Crystal; Case; Method; Remark; C-Ga distance at the transition state (a bond that the reaction forms) [Å]; Al-F distance at the transition state (a bond that the reaction forms) [Å]; Al-C distance at the transition state (a bond that the reaction breaks) [Å]; F-Ga distance at the transition state (a bond that the reaction breaks, shorter of two) [Å]; F-Ga distance at the transition state (a bond that the reaction breaks, longer of two) [Å]; Lower bound on the transition state's imaginary frequency [cm-1]
F-terminated β-Ga₂O₃(010) (11.6 F/nm²); ligand transfer F* + AlCl(CH3)2 → CH3* + AlFCl(CH3), which hands CH3 to a top Ga atom (originally bonded to 3 F and 2 O), surface area of 1.37 nm² per cell; r²SCAN+rVV10; "the saddle covers only a later part of the step; the saddle may be that of another motion; the surface is metastable, as it has a lower form"; 1.94; 2.35; 3.25; 1.76; 3.27; 51